DFT results

Calculations on the hydrolysis of the Si-Si bond in Si(OH)3-SiH2SiH3 (a cluster model of silicon) in aqueous solution (associative route in pure H₂O, 3 explicit waters in addition to the reactants) with r²SCAN-D4/SMD//B3LYP-D4 (remark: this method missed its lab check) yield a Gibbs energy of the reactant complex relative to the separated reactants (25 °C) of 3.8 kJ/mol, a Gibbs energy of the first intermediate relative to the separated reactants (adduct, 25 °C) of 48.3 kJ/mol, a Gibbs energy of the second transition state relative to the separated reactants (Si-Si breaks and H transfer, 25 °C) of 80.0 kJ/mol, a Gibbs energy of the second intermediate relative to the separated reactants (with the bond broken and a new group on the center, 25 °C) of 44.5 kJ/mol, a Gibbs energy of the third transition state relative to the separated reactants (2 H transfers, 25 °C) of 45.6 kJ/mol and a Gibbs energy of the product complex relative to the separated reactants (25 °C) of -88.2 kJ/mol.